| Crystal | Symmetry | System | Functional | Remark | Result |
|---|---|---|---|---|---|
| 4H-SiC(0001) with one Si–OH bond at every outermost Si atom | - | band of the O-H stretch of hydrogen-bonded OH bonded to Si (the 3rd highest in wavenumber of 3 such; one mode per cell) at the reacting site after the step O-H* + HfCl4 → O-HfCl3* + HCl, cell covering 1.0 square nanometres | r2SCAN+rVV10 | an idealized termination; the product may have lower forms | mean length of the stretching bonds 0.978 Å; Cartesian force constant between the bond's two atoms (along the bond) 40.6 eV/Å²; hydrogen-bond length from H to Cl 2.09 Å |
| α-cristobalite SiO$_{2}$(101) slab with single (Q3) silanols at a coverage of 4.9 nm⁻² | - | Co atom (in CoHO2; bonded to O, and to 2 O of the surface) of the adsorbed product of the step O-Co(C5H5)* + H2O2 → O-Co(OOH)* + CpH (earlier: CoCp2 binds at O-H and loses Cp as CpH), adsorption density 0.61 nm⁻² | PBEsol ΔSCF on r2SCAN+rVV10 geometries | not checked against measurements; the product may have lower forms; less sure, as electrons probably drifted into a level that the hole pulls down; about the mean of a spin-split line; functionals disagree widely; less sure for a transition metal in a compound | core-level Co 2p3/2 binding-energy shift (relative to Co bonded to 7 C in gaseous CoCp(CO)2) -0.14 eV |
| hydroxylated wurtzite ZnO(0001), with 5.6 bridging OH per nm² | - | Cl atom (bonded to Zn of the surface) of the adsorbed product of the step O-SnCl3* + H2O → O-SnCl2(OH)* + HCl (earlier: SnCl4 binds at O-H and loses Cl as HCl), coverage 0.92 per nm² | PBEsol ΔSCF on r2SCAN+rVV10 geometries | its lab check passed, but had no case like this; the slab has an unscreened polarization field; the slab's own field lowers the top's lines by roughly 0.2 eV against the substrate's; the product may have lower forms | core-level Cl 2p3/2 binding energy (from the vacuum level of the adsorbate-free surface, calibrated to one measured line) 201.49 eV |
| amorphous In-Ga-Zn oxide (In:Ga:Zn = 1:3:6) | - | Zn atom (bonded to 4 O at 1.93 to 2.00 Å), defect-free, quenched sample 5 | LAK on r2SCAN geometries | such values missed their lab check; a learned potential made the glass | quadrupole coupling C_Q of ⁶⁷Zn 20.3 MHz |
| amorphous In-Zn oxide (In:Zn = 1:2) | - | Zn atom (bonded to 4 O at 1.86 to 2.03 Å), defect-free, quenched sample 6 | LAK on r2SCAN geometries | such values missed their lab check; a learned potential made the glass | quadrupole coupling C_Q of ⁶⁷Zn 29.8 MHz |
| diffusive transport of phosphorus along the Σ3[1-10](111) symmetric tilt GB in iridium (fcc) | - | - | GGA-PBEsol | the same calculation in r2SCAN missed its lab check | segregation energy from its most stable site in bulk Ir (negative if bound) -0.20 eV |
| gas-phase dissociative ionization e⁻ + BMe3(thf) → BMe2(thf) + CH3⁺ + 2 e⁻ | - | thf: tetrahydrofuran | ωB97M-V//ωB97X-D3(BJ) | not checked against measurements | thermochemical threshold energy at 0 K 14.06 eV |
| dissociation of [As(C$_{6}$H$_{4}$O$_{2}$)(OH)$_{4}$]⁻ in water into [AsO$_{3}$(C$_{6}$H$_{5}$O$_{2}$)]²⁻, H$_{2}$O and H⁺ | - | ligand, in any protonation state: catecholate | LC-ωPBE-D3(BJ)/SMD//B3LYP-D4 with no outer waters and a literature proton hydration energy | the same calculation in ωB97M-V/SMD missed its lab check; the method's mean absolute error on like measurements is 4.1 log units | pKa at 25 °C 13.7 |
| F-substituted a-HfO$_{2}$ that started with 6.7 OH per nm², with 5.0 F per nm² replacing OH | - | recoil ejection of HfF from the surface, Hf at z$_{top}$ − 1.91 Å (z$_{top}$ = highest atom), HfF kicked as one unit along the outward normal, bonded to the surface via 3 Hf-O and 2 Hf-F, A = 1.19 nm², T = 0 K | HSE06 on r2SCAN geometries | not checked against measurements; a learned potential made the glass | frozen-atom removal energy (to take neutral HfF far away with every atom frozen) 20.49 eV |
| Mo(CH$_{2}$CHCHCH$_{2}$)(CH$_{2}$CHCCH$_{2}$) on the (110) surface of molybdenum precovered with 8.0 oxygen atoms per nm² | - | 1.12 nm² of surface per periodic cell | r2SCAN+rVV10//rev-vdW-DF2 | the same calculation in rev-vdW-DF2 missed its lab check on clean surfaces; the layer rearranges into a higher form than its reference, and a lower one may exist; it binds differently on the clean surface | change in adsorption energy from the clean surface (positive if weaker) 2.27 eV |
| Mg_Sc at the Σ11 (113)[1-10] symmetric tilt boundary in L1_2-ordered Al$_{3}$Sc | - | most open Sc substitutional site, solute coverage 1/1.11 nm⁻² | r²SCAN | not checked against measurements | segregation energy from a substitutional site in bulk Al3Sc (negative if bound) -0.16 eV |
| pristine TiN (100) facet | - | Si atom (bonded to 3 H and Cl, and to N of the surface) of intact adsorbed SiH3Cl, adsorption density 0.86 nm⁻² | RPBE ΔSCF on r2SCAN+rVV10 geometries | its lab check passed, but had no case like this; at best metastable, as a reacted form is lower | core-level Si 2p3/2 binding energy (from the Fermi level, calibrated to one measured line) 101.93 eV |
| rutile TiO$_{2}$ with 1 B_Ti and 1 H_i per 16-f.u. cell | - | minimum-energy configuration among those examined, no residual stress, sp. gr. P1, rutile parent-cell axes (a ≤ b) | LDA | the same calculation in r2SCAN+rVV10 missed its lab check; the rutile cell can't hold a distortion that may lower it; the cell is polar, so this may be a frozen ferroelectric's response; undoped rutile TiO2 comes out much too soft | soft-mode frequency along a 78 cm-1; soft-mode frequency along b 90 cm-1; soft-mode frequency along c 96 cm-1; soft-mode share of the ionic permittivity along a 0.17; soft-mode share of the ionic permittivity along b 0.13; soft-mode share of the ionic permittivity along c 0.12 |
| ZrO$_{2}$(001) (monoclinic, clean surface) | - | etch step *ZrF3 + HF(g) → *ZrF3-F + H (on 1 F) (HF splitting its H-F bond; once the site has reacted with 3 HF), computational cell spanning 1.07 nm² in the surface plane | RPBE//r2SCAN+rVV10 | not checked against measurements; the surface is metastable, as it has a lower form | adsorption energy before reaction (negative if bound) -0.38 eV; energy of the same dissociation (from the separated reactants to its lowest product found, which may be bonded otherwise than in the equation) 0.55 eV |
| amorphous In-Ga oxide (In:Ga = 1:2) | - | In atom (with a share of the trapped electrons; neighbours O at 2.09, 2.13, 2.15, 2.59 and 2.64 Å; nearest metal Ga at 2.57 Å; 3.07 Å from the defect) at an O vacancy holding one H (charge -1; as H on metal; the missing O was bonded to 1 In and 3 Ga; nearest metals Ga at 1.4 Å, Ga at 2.0 Å, Ga at 2.3 Å, In at 3.1 Å and Ga at 3.3 Å) | r²SCAN | a learned potential made the glass; metals trap two of the electrons, and in HSE06 such forms are almost never as stable as charge +1 | gain of s electrons in the atom's sphere (relative to the same atom without the defect) 0.13 |
| low-density a-InGaZnO$_{4}$ (ρ = 5.53 g/cm³) | - | O atom (neighbours Zn at 1.92 Å (which has 3 O), In at 2.07 Å (6 O), In at 2.14 Å (4 O); 2.65 Å from the defect) at an O vacancy with one H 2.2 Å away (charge -1; as H on metal; the missing O was bonded to 2 In and 1 Ga; the metals nearest to the vacant site are In at 1.4 Å, In at 1.9 Å, Ga at 2.9 Å, Zn at 3.0 Å and Ga at 3.1 Å) | HSE06 on r2SCAN geometries | such values missed their lab check; a learned potential made the glass; it may ionize in a larger cell; metals trap two of the electrons, and in HSE06 such forms are almost never as stable as charge +1 | quadrupole coupling C_Q of ¹⁷O 4.61 MHz; field-gradient asymmetry η 0.43 |
| H_i in a-In-Ge-O (In:Ge = 5:1) | - | per-site values, averaged | HSE06 + transition-state theory with r2SCAN prefactors | a learned potential made the glass; not checked against measurements | log10 of the lowest-barrier hop's rate per second (charge +1, the proton moves to another O, at 100 °C) 5.6; log10 of the lowest-barrier hop's rate per second (charge +1, the proton moves to another O, at 250 °C) 7.6 |
| single Bi adatom on θ-TaN(0001) where NH fills every position of the next N | - | - | r2SCAN+rVV10 | this method missed its lab check on barriers; it may desorb before it hops; it has partly or wholly broken a bond of the surface; the program warned about an electronic state; the slab's magnetism may be an artefact; an idealized termination | hopping diffusion barrier in the easiest direction 1.317 eV |
| β-Ga$_{2}$O$_{3}$ | - | chlorine incorporated on the oxygen sublattice paired with calcium incorporated on the gallium sublattice, charge +2, spin 1, on the Ga site with 4 O at a mean 1.84 Å and the O site with 3 Ga at a mean 1.91 Å, about C1 symmetry, nucleus: Ga with 4 O at 1.81 to 1.89 Å, 1.89 Å from the atom with the most spin | DD-PBE0 on HSE06 geometries | the isotropic part lacks core polarization | isotropic ⁶⁹Ga hyperfine coupling a -30.8 MHz; axial ⁶⁹Ga hyperfine coupling b (A∥ = a + 2b) -0.63 MHz |
| N_O + H near the interface of amorphous HfO$_{2}$ on amorphous InGaZn$_{4}$O$_{7}$ | - | z = 2.7 Å into amorphous InGaZn$_{4}$O$_{7}$, with z = 0 at interface 1 | r²SCAN | one site in one model; includes a wider rearrangement of the stack; an unsure charge correction; its depth differs with its charge; the passivant doesn't stay bonded at the defect; not checked against measurements | binding energy (positive if bound) relative to a free H atom (charge +5 before and after) 3.76 eV; binding energy (positive if bound) relative to a free H atom (charge +4 before and after) 3.33 eV; binding energy (positive if bound) relative to a free H atom (charge +3 before and after) 2.41 eV |
| NO adsorbed on Si/Ti-terminated Ti5Si3(0001) | - | - | optB88-vdW//rev-vdW-DF2 | the same calculation in rev-vdW-DF2 missed its lab check; the program warned about an electronic state | adsorption energy (negative if bound) -4.68 eV; formation energy (against NH3(g), H2O(g) and H2(g)) -0.58 eV |
| a Ga vacancy near the interface of Al2O3 on In0.5Ga0.5As(110) | - | 5.0 Å into the In0.5Ga0.5As from interface 1, the upper (110) face of In0.5Ga0.5As against Al2O3, at a site bonded to 4 As | r²SCAN | one site in one model; shallow levels aren't counted; the defect moves or rebonds away from this site | stable charge across the gap of In0.5Ga0.5As 1 e |
| ferroelectric orthorhombic Hf$_{0.5}$Zr$_{0.5}$O$_{2}$ (space group Pca21) with 6.25% of the anion sites occupied by S | - | zero external stress, one special quasi-random Hf$_{16}$Zr$_{16}$O$_{60}$S$_{4}$ cell, domain-wall-free switching with interchange of the spacer and polar layers | GGA-PBEsol | not checked against measurements | switching barrier 138.8 meV per formula unit; energy of the reversed state relative to the start, with the dopants left in place 79.6 meV per formula unit; spontaneous polarization (half the charge switched along c) 60.6 μC/cm² |
| Ru substituting for Si at the coincidence interface of tetragonal MoSi2(110) with Ti-terminated TiN(111) | - | one solute atom per 0.71 nm², matched at 4:9 surface cells, rotated by 0.1°, TiN strained by 0.9% and 0.6% | RPBE | not checked against measurements; an idealized interface, with no sites tried inside the TiN | segregation energy from a substitutional site in bulk MoSi2 (negative if bound) (most stable site) -2.39 eV |
| Au | Fm-3m, cubic | vacancy-mediated migration of silver, occupying the Au lattice site, associated with a missing Au atom | optB86b-vdW on r2SCAN geometries | the same calculation in r2SCAN missed its lab check on differences between solutes | activation energy of diffusion with equilibrium vacancies 1.21 eV; activation energy of diffusion at a fixed vacancy concentration 0.60 eV |
| amorphous InGaZnO_x (In/Ga/Zn molar ratio 3/2/1) | - | Ga atom (with a share of the trapped electrons; neighbours O at 1.88, 1.90 and 1.94 Å; H at 1.96 Å; nearest metal In at 2.74 Å; 1.61 Å from the defect) at an O vacancy holding one H (charge -1; as H on metal; the missing O was bonded to 2 In and 2 Ga; nearest metals Ga at 1.6 Å, In at 2.1 Å, Ga at 2.2 Å, In at 2.8 Å and Zn at 3.4 Å) | r²SCAN | a learned potential made the glass; it may ionize in a larger cell; metals trap two of the electrons, and in HSE06 such forms are almost never as stable as charge +1 | gain of s electrons in the atom's sphere (relative to the same atom without the defect) 0.05 |
| Cu | Fm-3m | cleavage through a sheet of Ga on Cu sites in the (100) plane, 3.92 Ga per nm² or 1 per 4 primitive cells of the plane, neutral cell, cut between atomic planes 1.79 Å apart | r2SCAN+rVV10 on r2SCAN geometries | not checked against measurements | relaxed work of separation (both faces together) 3.77 J/m² |
| Ga-Zn-O in the amorphous phase (Ga:Zn at. ratio 2:1) | - | O atom (bonded to 3 Ga and 1 Zn; 3.05 Å from the defect) at an O vacancy (charge 0; the missing O was bonded to 2 Ga and 1 Zn; nearest metals Ga at 1.4 Å, Ga at 1.5 Å, Zn at 2.1 Å, Zn at 3.1 Å and Ga at 3.1 Å) | r²SCAN | not checked against measurements; a learned potential made the glass; with the core hole its sign may differ | initial-state O 1s binding-energy shift (relative to its element's mean in the defect-free film) 0.33 eV; initial-state O 1s binding-energy shift (relative to the same atom without the defect) 0.08 eV |
| the reaction Ru(CH3)Cp(CO)2* → Ru(CH2)Cp(CO)2* + H* on Ru(0001) precovered with 7.5 NH per nm² | - | 1.59 nm² cell | harmonic transition-state theory on optB88-vdW//rev-vdW-DF2 | the same calculation in rev-vdW-DF2 missed its lab check on clean surfaces' barriers; the layer has a lower arrangement that the search missed; may be too fast, as any rise to the separated fragments isn't counted | log10 of the forward rate constant in s⁻¹ (200 °C) 1.7; log10 of the forward rate constant in s⁻¹ (300 °C) 3.6; log10 of the forward rate constant in s⁻¹ (400 °C) 4.9; log10 of the reaction probability per collision from the gas (300 °C, if the layer doesn't block it) 0.0 |
| splitting of surface-bound NiCl$_{2}$ into surface-bound NiCl and Cl on the Ni/Si-terminated (111) face of NiSi already carrying 5.2 CH$_{3}$ adsorbates per square nanometer | - | 1.16 nm² of surface per periodic cell | harmonic transition-state theory on optB88-vdW//rev-vdW-DF2 | the same calculation in rev-vdW-DF2 missed its lab check on clean surfaces' barriers; the barrier may be too high, as the path starts above the reactants' lowest state; the layer rearranges into a higher form than its reference, and a lower one may exist | log10 of the backward rate constant in s⁻¹ (300 °C, per site at unit coverages) 5.6; log10 of the reaction probability per collision from the gas (300 °C, if the layer doesn't block it) 0.0 |
| zircon-type ZrSiO$_{4}$ | - | molybdenum at an interstitial site | DD-RSH-CAM | a lower state may be missing; this method missed its lab check on levels | zero phonon line (hole capture at charge +2) 4.05 eV; relaxation energy (hole capture at charge +2) 1.08 eV; mean phonon energy (hole capture at charge +2) 78 meV; lower bound on the Huang Rhys factor (hole capture at charge +2) 14.0; classical barrier to nonradiative capture (hole capture at charge +2) 2.03 eV; emission peak if radiative (hole capture at charge +2) 2.97 eV |
| amorphous In-Ga oxide (In:Ga = 1:5) | - | Ga atom (bonded to 4 O; 3.59 Å from the defect) at an O vacancy holding one H (charge +1; as H on metal; the missing O was bonded to 1 In and 2 Ga; nearest metals Ga at 1.7 Å, In at 2.2 Å, Ga at 2.8 Å, Ga at 3.0 Å and Ga at 3.3 Å) | r²SCAN | such values missed their lab check; a learned potential made the glass; includes a lasting rearrangement of the glass | quadrupole coupling C_Q of ⁷¹Ga -9.6 MHz; field-gradient asymmetry η 0.82 |